First-principles data

orthorhombic ZrHf2N (Cmmm) by MS1 -> cell volume per atom 17.4 Å^3/atom